At the PBEsol level, TiCo2Ni [#119] shows a formation energy of -0.29 eV per atom. At the r2SCAN level, InSbO2 [R-3m] shows a formation energy of -1.32 eV per atom. According to HSE06, Lu2NBi [P4/nmm] has a formation energy of -1.38 eV per atom. According to PBEsol, α-BaZrP2O8 [C2/m] has a formation energy of -2.95 eV per atom. At the r2SCAN level, Zr3NbSe8 [#187] (remark: doubtful: it includes the strain energy of another functional's geometry) shows a formation energy of -1.28 eV per atom. According to SevenNet-l3i5 (machine-learned potential), Zn2CoSn [#194] has a formation energy of 0.00 eV per atom. At the HSE06 level, LaBiIn2O6 [#187] shows a formation energy of -1.98 eV per atom. According to WC, CaAu4Pt2 [I4/mmm] (remark: doubtful: it includes the strain energy of another functional's geometry) has a formation energy of -0.35 eV per atom. At the PBEsol level, Cd5Pb2Se7 [#160] shows a formation energy of -0.46 eV per atom. According to r2SCAN, FeCoPCl [#25] (remark: doubtful: it includes the strain energy of another functional's geometry) has a formation energy of 0.03 eV per atom. At the HSE06 level, Co6HfGe4 [#187] shows a formation energy of -0.02 eV per atom. According to PBEsol, NbNiPt [#28] has a formation energy of -0.31 eV per atom. At the PBEsol level, Ti2Nb3Cu5 [P4/mmm] shows a formation energy of 0.02 eV per atom. According to BLYP, Sc2YAlN4 [#8] (remark: doubtful: it includes the strain energy of another functional's geometry) has a formation energy of -1.81 eV per atom. According to HSE06, MnRu2In3 [P4/mmm] (remark: doubtful: it includes the strain energy of another functional's geometry) has a formation energy of -0.02 eV per atom. According to PBEsol, Pd12AuSn3 [P4/mmm] has a formation energy of -0.41 eV per atom. At the LDA level, scheelite-type BaMoO4 [I41/a] (remark: doubtful: it includes the strain energy of another functional's geometry) shows a formation energy of -2.86 eV per atom. In experiments on it, the formation enthalpy is -1545.6 kJ/mol (precipitated). At the HSE06 level, Sc6TeSe4 [#12] shows a formation energy of -1.48 eV per atom. At the r2SCAN level, TaAu3 [#187] shows a formation energy of -0.01 eV per atom. At the AM05 level, GaLuO3 [#63] (remark: doubtful: it includes the strain energy of another functional's geometry) shows a formation energy of -2.80 eV per atom. According to LDA, HfTi2N3 [C2/m] (remark: doubtful: it includes the strain energy of another functional's geometry) has a formation energy of -2.20 eV per atom. At the WC level, Mn2FePtNi2 [#99] (remark: doubtful: it includes the strain energy of another functional's geometry) shows a formation energy of -0.01 eV per atom. According to MACE-MPA-0 (machine-learned potential), Rh4CoNiZn6 [#139] has a formation energy of -0.30 eV per atom. According to mBEEF, Sr2RuMnO6 [#124] (remark: doubtful: it includes the strain energy of another functional's geometry) has a formation energy of -2.31 eV per atom.